compound & symmetry & system & method & result \\
\hline
Ruddlesden-Popper barium orthoplumbate & I4/mmm & - & r2SCAN+rVV10 & E$_f$ -2.29 eV atom⁻¹ \\
full-Heusler Ni$_2$MnSn & - & - & r²SCAN & ρ$_{calc}$ 8.86 g/cc; decomposition energy ΔE$_d$ (compound minus competing phases) 11 meV atom⁻¹; cohesive energy (E$_{coh}$) 4.19 eV atom⁻¹; N(E$_F$) 0.50 per eV per atom \\
TiAl$_2$ & I4$_1$/amd & (116)-oriented surface & r²SCAN & work function φ 4.49 eV \\
BaInAlTe4 & P4/nbm & - & HSE & computed E$_{gap}$ 1.66 eV \\
NaNiSn & Pnma & - & r²SCAN & atomic volume 19.3 Å3/atom \\
SrCd$_2$As$_2$ & P-3m1 & (10-11)-oriented surface & r2SCAN+rVV10 & valence band maximum below the vacuum level 3.96 eV \\
BiMn$_2$O$_2$(AsO$_4$) & Pnma & - & r2SCAN+U & atomic volume 14.0 Å3/atom \\
Ti3CrGaGe3 & P-31m & - & r²SCAN & magnetic moment per atom 0.00 μ_B/atom \\